DFT results

According to rev-vdW-DF2//r2SCAN+rVV10, the reaction [CH3O3S]* + HfCp(NMe2)3 → NMe2* + [CH3O3S]Hf(C5H5)(NMe2)2 (HfCp(NMe2)3 = (cyclopentadienyl)tris(dimethylamido)hafnium) at a full inhibitor layer of methanesulfonic acid (bound by MeSO3H + OH* → CH3SO3* + H2O; 3.4 per nm²) on amorphous SiO2 with 4.1 OH per nm² (1.45 nm² cell) (remark: not checked against measurements; an unconfirmed saddle; one patch of a glass that a learned potential made; the slab has a lower form) has a transition-state level, with the zero of energy at the separated reactants of 0.75 eV and a transition-state energy relative to the adsorbed state of 1.43 eV.